HSE06 (relaxed in HSE06) gives one N atom replacing one O atom in amorphous Ga-Zn oxide (Ga:Zn atomic ratio 1:1) (O site with d(O–Ga) = 1.79 Å and d(O–Zn) = 1.90, 1.95 Å in the defect-free cell) (remark: a learned potential made the glass; not checked against measurements, and a related check on crystals missed; one site in one model) an E$_{c}$ − ε(-1/0) of 1.00 eV and an ε(-1/0) − E$_{v}$ of 1.87 eV.
PBEsol gives the band of the bend of CH bonded to two C and Hf (the 5th highest in wavenumber of 5 such; 3 modes per cell) at the reacting site before the step O-Hf(C5H5)(NMe2)2* → O-HfH(C5H5)(NMe2)* + MeN=CH2 (earlier: HfCp(NMe2)3 binds at O-H and loses NMe2 as HNMe2) on hydroxylated (101) face of α-cristobalite SiO$_{2}$ with 4.9 OH nm⁻² present as single silanols (1.6 nm² per periodic cell) (remark: not checked against measurements; rough, from few k-points) an IR intensity per cell summed over both in-plane directions of 160 km/mol.
r2SCAN gives an O vacancy near the interface of SiO2 on Si(001) (model 2) (0.2 Å into the amorphous SiO2 from interface 1) (remark: one site in one model; shallow levels aren't counted) a stable charge q for E$_{V}$ ≤ E$_{F}$ ≤ E$_{C}$ of Si of 0.00 e.
LDA gives polar orthorhombic (Pca21) Hf0.5Zr0.5O2 with S on 3.12% of the anion sites (stress-free, one quasi-random Hf16Zr16O62S2 cell) an orientationally averaged static dielectric constant, clamped cell of 23.5, a static dielectric constant along the long a axis at fixed strain of 21.2, a constant-strain static dielectric constant, b-axis component of 25.4 and a static k value along the polar c axis at fixed strain of 23.8.
HSE06+D3(BJ)//r2SCAN+rVV10 predicts that Nb_2 cluster supported on a MoS$_{2}$ monolayer (prior to any reaction with the substrate) (remark: the same calculation in r2SCAN+rVV10 missed its lab check; the heaped form may be barely stable, or a saddle) has an energy of the heaped or upright form less the flat-lying form of 2.02 eV.
r2SCAN+rVV10//rev-vdW-DF2 gives the reaction Rh(CH2CHCH2)(CO)2* → Rh(CH2CHCH2)(CO)* + CO* on Al/Rh-terminated RhAl(110) (remark: the same calculation in rev-vdW-DF2 missed its lab check) an activation energy (E$_{a}$) relative to the adsorbed reactant state of 0.27 eV and a saddle-point energy with respect to the gaseous reactant of -3.05 eV.
HSE06 on r2SCAN+rVV10 geometries gives the (11$\bar{2}$0)-oriented 180° domain wall in Al$_{0.833}$Gd$_{0.167}$N with the wurtzite structure (armchair-type inversion domain boundary, one disorder realization with 240 sites) (remark: not checked against measurements; the path didn't fully converge) a mean E$_{b}$ for domain wall motion by one step, wall kept flat of 242 mJ/m².
r2SCAN ΔSCF on r2SCAN+rVV10 geometries gives a C atom (bonded to 3 H and O; one of 2 alike) of gaseous dimethyl ether (Me2O) (isolated molecule) a C 1s XPS binding energy on the vacuum scale with single-line experimental calibration of 292.24 eV, a C 1s core-level shift with respect to C bound to 4 H atoms in gaseous CH$_{4}$ of 1.40 eV, a C 1s CLS in the initial-state approximation, relative to C bonded to 4 H in an isolated CH$_{4}$ molecule of 1.67 eV and a screening contribution to the C 1s binding energy shift with respect to C bound to 4 H atoms in gaseous CH$_{4}$ of -0.27 eV.
HSE06-D3(BJ)//r2SCAN+rVV10 predicts that the reaction N-H* + Ru(EtCp)(NC4H4) → N-Ru(NC4H4)* + EtCpH (Ru(EtCp)(NC4H4) = (ethylcyclopentadienyl)(pyrrolyl)ruthenium) on AlN(0001) with θ(NH$_{2}$) = 0.75 and θ(NH$_{3}$) = 0.25 per top-layer Al atom (in-plane cell area 1.00 nm²) (remark: not checked against measurements; a structure isn't fully relaxed; the polar slab has an unscreened field) has a reaction energy including product desorption, relative to the separated reactants of 2.01 eV and an energy required to desorb the gaseous product of 2.09 eV.
PBEsol gives Cu4 K1 S3 (P4/mmm, #123) (at the r2SCAN equilibrium geometry) an areal ballistic conductance for transport normal to the (001) plane of 0.101 ×10¹⁵ S/m², an areal ballistic conductance for transport normal to the (100) plane of 0.315 ×10¹⁵ S/m², an areal ballistic conductance for transport normal to the (110) plane of 0.292 ×10¹⁵ S/m², an areal ballistic conductance for transport normal to the (101) plane of 0.299 ×10¹⁵ S/m² and an areal ballistic conductance for transport normal to the (111) plane of 0.284 ×10¹⁵ S/m².
HSE06 gives a Fe atom occupying a Hf lattice site (Fe$_{Hf}$) in ordered Hf$_{0.5}$Zr$_{0.5}$O$_{2}$ (Pc, #7) (ordered alloy, ground-state structure in each charge state) (remark: not checked against measurements) an ε(-2/-1) − E$_{v}$ of 3.38 eV, a pressure derivative of the (-1/-2) level position above the valence-band maximum of 27 meV/GPa and a pressure coefficient of the energy separation from the (-1/-2) level up to the CBM of -16 meV/GPa.
r2SCAN on PBEsol geometries gives F interstitial at the 60° 1/2⟨110⟩ dislocation in Ir (Fm$\bar{3}$m, #225) (b = 1/2⟨110⟩, ξ ∥ ⟨110⟩, (111) glide plane, defect repeated periodically every 8.1 Å along the line) (remark: this method missed its lab check in other metals) a segregation energy to the dislocation, sign chosen so that positive means attraction of 3.74 eV.